Calculated properties

* Sn<sub>2</sub>Cu<sub>3</sub>Ag<sub>3</sub> in P-6m2, +2.4% strain applied along the [1-100] axis: r2SCAN mean transverse strain ε<sub>trans</sub> -0.749 %
* BaSrHf2O6 in P4/mmm, +2% uniaxial strain along [010]: PBE mean transverse strain ε<sub>trans</sub> -0.483 %
* CoFeSi<sub>4</sub> in R-3m, -2.4% strain applied along the [1-100] axis: PBEsol mean transverse strain ε<sub>trans</sub> 0.956 %
* Fe<sub>8</sub>NbHf<sub>3</sub> in P3m1, +0.8% strain applied along the [0001] axis: PBE mean transverse strain ε<sub>trans</sub> -0.209 %
* AlZr<sub>2</sub>Ti in R-3m, +0.8% strain applied along the [11-20] axis: PBE mean transverse strain ε<sub>trans</sub> -0.300 %
* ordered Cd<sub>0.5</sub>Zn<sub>0.5</sub>S in P3m1, +3% strain applied along the [11-20] axis: PBE mean transverse strain ε<sub>trans</sub> -0.940 %
* AlGa<sub>5</sub>N<sub>6</sub> in P3m1, -1% strain applied along the [11-20] axis: PBEsol mean transverse strain ε<sub>trans</sub> 0.241 %
* Sn<sub>2</sub>Ni<sub>3</sub>Pt<sub>3</sub> in P-4m2, -0.8% strain applied along the [110] axis: PBEsol mean transverse strain ε<sub>trans</sub> 0.256 %
* ordered Cd<sub>0.2</sub>Zn<sub>0.8</sub>S<sub>0.8</sub>Se<sub>0.2</sub> in R3m, -1.2% strain applied along the [11-20] axis: PBEsol mean transverse strain ε<sub>trans</sub> 0.367 %
* Ni<sub>5</sub>PtFe<sub>2</sub>Mn<sub>2</sub> in P4mm, +1% strain applied along the [001] axis: PBE mean transverse strain ε<sub>trans</sub> -0.435 %
* B20 CoSi in P213, -3% uniaxial strain along [110]: PBEsol (remark: doubtful) mean transverse strain ε<sub>trans</sub> 0.852 %
* Ni<sub>5</sub>Pt<sub>4</sub>Fe<sub>2</sub>Mn in P4mm, +1.5% strain applied along the [001] axis: PBEsol mean transverse strain ε<sub>trans</sub> -0.498 %
* ordered RuGe<sub>0.25</sub>Si<sub>0.75</sub> in R3, -1.5% strain applied along the [0001] axis: PBE mean transverse strain ε<sub>trans</sub> 0.365 %
* ordered ZnS<sub>0.6</sub>Se<sub>0.4</sub> in R3m, +2.4% strain applied along the [1-100] axis: LDA mean transverse strain ε<sub>trans</sub> -0.703 %
* ordered W<sub>0.5</sub>Mo<sub>0.5</sub>Co<sub>3</sub> in P-6m2, +1% strain applied along the [11-20] axis: PBE mean transverse strain ε<sub>trans</sub> -0.261 %
* SnSi<sub>5</sub>C<sub>6</sub> in P3m1, -1% strain applied along the [1-100] axis: PBEsol mean transverse strain ε<sub>trans</sub> 0.166 %